[r2SCAN+rVV10] In/Nb co-doped tetragonal ZrO₂ (P42/nmc) with 3.12% In and 3.12% Nb on the cation sites, stress-free, one quasi-random Zr30InNbO64 cell (remark: this method missed its lab check): energy relative to the polar orthorhombic Pca2_1 phase = 25.7 meV per formula unit
[DFT-r2SCAN] amorphous InGaZnO_x (In/Ga/Zn molar ratio 1/1/4), Zn atom (bonded to 4 O; 3.64 Å from the defect) at an O vacancy holding one H (charge -1; as H on metal; the missing O was bonded to 1 Ga and 2 Zn; nearest metals Zn at 1.6 Å, Zn at 1.7 Å, Zn at 2.1 Å, Zn at 2.2 Å and Zn at 3.3 Å) (remark: such values missed their lab check; a learned potential made the glass; it may ionize in a larger cell; metals trap two of the electrons, and in HSE06 such forms are almost never as stable as charge +1; includes a lasting rearrangement of the glass): electric quadrupole interaction constant C_Q(⁶⁷Zn) = 19.8 MHz, quadrupole asymmetry parameter η = 0.33
[DFT-r2SCAN] Sn₂Cu₅S₇ (#5), r2SCAN structure, axes b < c < a: constant-mean-free-path ρλ (harmonic mean over the three principal axes) = 36.2 ×10⁻¹⁶ Ω m²
[r2SCAN + harmonic transition-state theory] an extra H atom in amorphous Pd80Si20, mean over cells, no tunneling (remark: this method missed its lab check on diffusion barriers; for H in metallic glasses such barriers are mostly above the measured ones; a learned potential made the glass; may be off by several orders of magnitude): log10 diffusivity (m²/s, 25 °C) = -13.3, log10 diffusivity (m²/s, 100 °C) = -12.0, log10 diffusivity (m²/s, 400 °C) = -9.7
[DFT-PBEsol] Ge(100)-(2×1) with the dangling bond of each dimer atom saturated by H, band of the bend of GeH bonded to three Ge (4 modes per cell) at the reacting site before the step Ge-H* + HfCl4 → Ge-HfCl3* + HCl, 1.3 nm² cell: harmonic vibrational frequency (intensity-weighted average) = 530 cm-1
[RPBE//rev-vdW-DF2] Ta–ligand bond scission (Ta(N(CH₃)₂)(NH₃)* → Ta(NH₃)* + N(CH₃)₂*) on the N termination of ε-TaN(101̄1): activation energy (Ea) relative to the adsorbed reactant state = 0.91 eV
[CCSD(T)//ωB97X-D3(BJ)] gas-phase dissociative ionization e⁻ + GaH3(NHMe2) → GaH3⁺ (as loosely held pieces) + HNMe2 + 2 e⁻ (remark: not checked against measurements): 0 K thermochemical limit for the reaction = 11.40 eV
[RPBE//r2SCAN+rVV10] α-cristobalite SiO2(101) with 4.9 single silanols per nm², etch step (*O)3TiF + HF(g) + H2O(g) → (*O)2TiF2···*OH + H2O(g) (HF adding across the Ti-O back bond, with H2O as the proton's relay; Ti in place of the reacting Si atom), 1.63 nm² cell (remark: r2SCAN+rVV10 missed its lab check on barriers; a lower adsorbed state, with the proton already passed, may exist): ΔE‡ relative to the adsorbed reactants = 0.26 eV
[DD-RSH-CAM] alpha-As₂Te₃ (#12), interstitial zinc (remark: a lower state may be missing; spin-orbit coupling matters here, and is left out; this method missed its lab check): (+2/0) level relative to the valence band maximum = 0.31 eV, (+2/0) level's depth below the conduction band minimum = 0.30 eV
[ωB97M-V//ωB97X-D3(BJ)] gaseous (CH3)2NC(N)NCH(CH3)2 (remark: not checked against measurements): IP_ad (cation rearranges during geometry optimization) = 4.95 eV
[rev-vdW-DF2//r2SCAN+rVV10] clean W(110) surface, reaction HfCl4 → HfCl3* + Cl* at a full inhibitor layer of 1-hexyne (bound by BuCCH → C6H9* + ½ H2; 5.4 per nm²), less one molecule per cell,, 1.48 nm² cell (remark: not checked against measurements; other bonds change too): final-state energy with products adsorbed, relative to reactants at infinite separation = -0.10 eV
[B2GP-PLYP-D3(BJ)//ωB97X-D3(BJ)] gas-phase dissociative ionization e⁻ + Nb(vinyl)Cl4 → NbCl4 + C2H3⁺ + 2 e⁻ (remark: not checked against measurements): 0 K thermochemical limit for the reaction = 10.74 eV